When a free-standing (101) film of 5 cation layers cut from tetragonal (P42/nmc) ZrO2 (indexed on a 3.6 × 3.6 × 5.2 Å cell, 1×2 cell, bare) is calculated with r2SCAN+rVV10 (remark: not checked against measurements), the mean cation q_Bader (cation layer 1 from the surface, two-face average) is 2.66 e, the mean cation q_Bader (cation layer 2 from the surface, two-face average) is 2.69 e and the mean cation q_Bader (cation layer 3 from the surface, two-face average) is 2.69 e.
We ran r2SCAN+rVV10 on a free-standing (100) film of 6 cation layers cut from antipolar orthorhombic (Pbca) Hf0.5Zr0.5O2 (indexed on a 10.0 × 5.2 × 5.1 Å cell, Hf and Zr in alternate planes, with 2 × (O replaced by 2 F) on each face per 27 Å² cell) (remark: not checked against measurements) and found that its mean cation q_Bader (cation layer 1 from the surface, two-face average) is 2.76 e, its mean cation q_Bader (cation layer 2 from the surface, two-face average) is 2.68 e and its mean cation q_Bader (cation layer 3 from the surface, two-face average) is 2.67 e.
We ran r2SCAN+rVV10 on a Pca2_1 HfO2 (011) slab in vacuum (8 cation layers) (polar axis c, with 1 × (O²⁻ added on the positive face and O²⁻ taken off on the negative face) per 37 Å² cell) (remark: not checked against measurements; it may have no barrier to the lower form; only metastable) and found that its average net cation charge from Bader analysis in cation layer 1, counted from the face with positive bound charge is 2.55 e, its average net cation charge from Bader analysis in cation layer 2, counted from the face with positive bound charge is 2.62 e, its average net cation charge from Bader analysis in cation layer 3, counted from the face with positive bound charge is 2.66 e, its average net cation charge from Bader analysis in cation layer 4, counted from the face with positive bound charge is 2.66 e, its average net cation charge from Bader analysis in cation layer 5, counted from the face with positive bound charge is 2.66 e and its average net cation charge from Bader analysis in cation layer 6, counted from the face with positive bound charge is 2.64 e.